Calculated properties

1. BaSrCrRuO₆ (P6₃mc): r2SCAN meta-GGA crystal density 6.11 g cm⁻³, E_compound − E_competing phases 31 meV atom⁻¹, cohesion energy 5.46 eV/atom
2. RhC2O5 (Pbam): r²SCAN+rVV10 cell volume per atom 12.0 Å^3/atom
3. Cu4OI2 (Cm): r²SCAN+rVV10 cell volume per atom 20.7 Å^3/atom
4. Cu₂CoSbO₅ (P2₁/c): r²SCAN+U+rVV10 (remark: the magnetic order is undecided) largest site-resolved magnetic moment 2.52 Bohr magnetons, magnetisation μ0M 0.22 T, ferromagnetic stabilization energy relative to the lowest competing magnetic order -17 meV per magnetic atom
5. NaCdBi (P6₃mc), (112̄0) surface plane: r²SCAN+rVV10 surface energy per unit area 0.53 J m⁻²
6. Fe4Ni2Pt (C2/m): r2SCAN meta-GGA largest site-resolved magnetic moment 3.00 Bohr magnetons, magnetisation μ0M 1.87 T, spin polarization ratio at the Fermi energy (absolute value) 61 %, ferromagnetic stabilization energy relative to the lowest competing magnetic order 107 meV per magnetic atom
7. LuFe4Si2 (Pnnm), (010) surface: r2SCAN meta-GGA surface energy per unit area 2.18 J m⁻²
8. Zr₂AlSb₂ (P1): r²SCAN+rVV10 E_f -0.69 eV/atom
9. Mn₃Cu₃Ge₂ (P6̄m2): r2SCAN meta-GGA crystal density 7.92 g cm⁻³, E_compound − E_competing phases 79 meV atom⁻¹, cohesion energy 3.68 eV/atom, density of states at the Fermi energy 0.36 per eV per atom
10. Cu₂ZrGeO₆ (P2/c): r2SCAN meta-GGA net magnetic moment μ 0.00 μB per atom
11. WNiBe (Pnma), (112) surface plane, no spin: r2SCAN meta-GGA work function Φ 4.87 eV
12. B₃P₂S (R3̄m): r²SCAN+rVV10 crystal density 2.81 g cm⁻³, cohesion energy 5.26 eV/atom, density of states at the Fermi energy 0.087 per eV per atom
13. Rb₈Ag₂WS₈ (C2): r2SCAN meta-GGA crystal density 3.24 g cm⁻³, E_compound − E_competing phases 41 meV atom⁻¹, cohesion energy 3.33 eV/atom
14. Ni5Pd30B4 (I4/m): GGA-PBEsol cell volume per atom 13.4 Å^3/atom
15. BaSr₃Pt₅ (Cmc2₁): r2SCAN meta-GGA net magnetic moment μ 0.00 μB per atom
16. MnTiO4 (Pmn21): r2SCAN meta-GGA calculated min. direct gap 1.44 eV